* freestanding InSe monolayer with one Se atom replaced by O2: r2SCAN+rVV10 (remark: the carrier is lower when delocalised; one charge is never the lowest in HSE06 (negative U); such values missed their lab check) acceptor level (0/-1) above Ev 2.40 eV, acceptor level (0/-1) below Ec -0.33 eV, (0/-1) transition level referenced to vacuum -3.87 eV, double acceptor level (-1/-2) above Ev 2.14 eV, double acceptor level (-1/-2) below Ec -0.07 eV, (-1/-2) transition level referenced to vacuum -4.12 eV
* In–Hf pair (neutral atoms, isolated), lowest electronic state found, relative to the separate atoms: scalar-relativistic CCSD(T) (remark: not checked against measurements) interatomic potential at 0.45 Å 5429.6 eV, interatomic potential at 1 Å 262.7 eV
* first intermediate in the aqueous cleavage of the Si-O bond of Si(CH3)(OH)2-OSi(OH)3 (a cluster model of a low-k organosilicate) by HF with H3O⁺, 3 further explicit waters, etchant at 1 mol/L, its parts already together, associative path; at this point: adduct: B3LYP-D4/C-PCM Si–O_LG distance (LG: leaving group) 1.660 Å, new-bond length d(Si–F) 1.717 Å, ∠(new ligand–central atom–leaving group) 93 deg
* the gas-phase reaction Rh(EtCp)(chd) → Rh(cyclo[CH2CHCHCHCHCH]) + EtCpH, EtCpH: 1-ethylcyclopentadiene, chd: 1,3-cyclohexadiene: optB88-vdW//PBE0-D3(BJ) (remark: the same calculation in ωB97M-V missed its lab check on main-group barriers; the saddle lies below the separated products) enthalpy barrier at 298 K for one step 240.1 kJ/mol
* amorphous InGaO_x (In/Ga = 3/1), 14 O atoms (those within 4 Å of the defect) at an O vacancy holding two H (charge 0; as two H on metals; the missing O was bonded to 1 In and 2 Ga; nearest metals Ga at 1.9 Å, Ga at 2.0 Å, In at 2.3 Å, In at 3.2 Å and Ga at 3.2 Å): DFT-r2SCAN (remark: not checked against measurements; a learned potential made the glass) average initial-state O 1s core-level binding energy shift relative to the same atoms in the defect-free structure 0.03 eV
* gas-phase dissociative ionization e⁻ + dmae → (CH3)2NCH2CH2⁺ (rearranged) + O + 2 e⁻, parent molecule: 2-dimethylaminoethoxyl radical: r2SCAN-D4//ωB97X-D3(BJ) (remark: not checked against measurements) thermochemical threshold Eth(0 K) 9.02 eV
* amorphous Ga-Zn oxide (Ga:Zn = 5:1), O atom (of a hydroxyl; neighbours Zn at 1.95 Å (which has 5 O), Ga at 1.96 Å (5 O); H at 0.969 Å; 0.97 Å from the defect) at interstitial H (charge -1; as a hydroxyl; nearest metals Zn at 2.4 Å, Ga at 2.4 Å, Ga at 2.9 Å, Ga at 3.1 Å and Ga at 3.6 Å): LAK on r2SCAN geometries (remark: such values missed their lab check; a learned potential made the glass; metals trap two of the electrons, and in HSE06 such forms are almost never as stable as charge +1; includes a lasting rearrangement of the glass) ¹⁷O quadrupolar coupling constant C_Q 7.76 MHz, η (EFG) 0.86
* hexagonal Ru (ruthenium) in P63/mmc, randomly distributed O interstitials, 3.1 per 100 lattice sites: r2SCAN on PBEsol geometries estimated relative weight of Ru states in the Fermi-level PDOS 100 %, estimated relative weight of O states in the Fermi-level PDOS 0.0 %